Computed values

We ran RPBE + defect scattering theory on substitutional Cu on the Ir site in cubic Ir-Al compound IrAl in Pm-3m, cubic (remark: not checked against measurements; spin-orbit coupling would change it) and found that its residual resistivity in the dilute limit is 5.19 μΩ cm per at.%.
We ran r2SCAN+rVV10 on SiH4 adsorbed on Pt(111), with a quarter layer of O in fcc hollows (2×2) (coverage 0.94 per nm², intact) (remark: at best metastable, as a reacted form is lower in r2SCAN+rVV10) and found that its net Bader charge on the adsorbate is 0.01 e and its work function change on adsorption is -0.12 eV.
When Br atom elimination from SrBr<sub>2</sub> upon gas-phase electron capture to leave the SrBr⁻ anion is calculated with r2SCAN-D4//ωB97X-D3(BJ) (remark: not checked against measurements), the thermochemical threshold energy at 0 K is 3.33 eV.
We ran LAK on r2SCAN geometries on a Ga atom (bonded to 4 O at 1.83 to 1.93 Å) in low-density a-InGaZnO<sub>4</sub> (ρ = 4.75 g/cm³) (non-defective cell, melt-quench realization 2) (remark: such values missed their lab check; a learned potential made the glass) and found that its quadrupole coupling C_Q of ⁷¹Ga is 23.7 MHz.
We ran CCSD(T)//ωB97X-D3(BJ) on gaseous RuH2(CO) (name: carbonyldihydridoruthenium) (remark: not checked against measurements; a ground state's spin is unsure) and found that its adiabatic ionization energy (the cation is rearranged) is 8.29 eV.
We ran transition-state theory on optB88-vdW//r2SCAN+rVV10 on MoOCl4 adsorbed on hydroxylated m-ZrO<sub>2</sub>(-111) with 4.5 bridging OH/nm² (1.33 nm² supercell) (remark: not checked against measurements; includes a rearrangement of the surface) and found that its Arrhenius activation energy of molecular desorption (250 °C) is 2.10 eV, its log10 of the rate constant of molecular desorption in s⁻¹ (150 °C) is -6.7, its log10 of the rate constant of molecular desorption in s⁻¹ (250 °C) is -1.9, its log10 of the rate constant of molecular desorption in s⁻¹ (350 °C) is 1.3 and its log10 of the rate constant of molecular desorption in s⁻¹ (450 °C) is 3.6.
We ran HSE06 hybrid DFT on interstitial H in rutile TiO<sub>2</sub> (charge 0, spin 1/2, about C1 symmetry, nucleus: O with 3 Ti at 1.89 to 2.05 Å, 2.05 Å from the atom with the most spin) (remark: the sign means little, as η is near 1) and found that its quadrupole coupling eQVzz/h of ¹⁷O is 1.42 MHz and its field-gradient asymmetry η is 0.95.
When the gas-phase dissociation MoF2Cl2 → MoF2Cl + Cl is calculated with CCSD(T)//ωB97X-D3(BJ) (remark: not checked against measurements), the bond dissociation energy at 0 K is 3.25 eV.
We ran PBE0-D3(BJ) on gaseous Zn(iPr-fmd)2 (iPr-fmd: N,N'-diisopropylformamidinato) and found that its Zn-N distance (centre to ligand) is 2.032 Å, its intrinsic atomic orbital charge on the central Zn is 1.40 e and its Bader charge on the central Zn is 1.21 e.
When the gas-phase reaction Hf(CF3)(OMe)3 → Hf(CF3)(OMe)2 + OMe is calculated with a collision-limit estimate on r2SCAN-D4//PBE0-D3(BJ) (remark: not checked against measurements; a species has a lower, rearranged form), the log10 of an upper bound on the high-pressure rate constant in s⁻¹ (200 °C) is -34.7, the log10 of an upper bound on the high-pressure rate constant in s⁻¹ (300 °C) is -25.1 and the log10 of an upper bound on the high-pressure rate constant in s⁻¹ (400 °C) is -18.3.
We ran r2SCAN + a Boltzmann size-effect model on hexagonal Ba-Ag compound BaAg<sub>5</sub> in P6/mmm, hexagonal (single-crystalline, (10-10) top surface, I ∥ [0001], specularity parameter p = 0 at all surfaces) (remark: not checked against measurements; its bulk resistivity comes from a calculation that missed its lab check) and found that its thin-film resistivity at 295 K (5 nm thick) is 18.3 μΩ cm, its thin-film resistivity at 295 K (10 nm thick) is 15.3 μΩ cm and its thin-film resistivity at 295 K (20 nm thick) is 13.9 μΩ cm.
When Sn-substituted GaN (P63mc, Ga-site dopant fraction 2.08%, dopant density 9.2×10²⁰ cm⁻³) (neutral dopants in a periodic supercell, undoped r2SCAN lattice parameters, without SOC) is calculated with TASK on r2SCAN geometries (remark: the same calculation in HSE06 missed its lab check), the calculated change in the band gap (undoped host with as many electrons in jellium) is -0.034 eV, the rise of the absorption edge (undoped host with as many electrons in jellium) is 1.285 eV, the optical effective mass (undoped host with as many electrons in jellium) is 0.405 m_e and the unscreened plasma energy (undoped host with as many electrons in jellium) is 1.76 eV.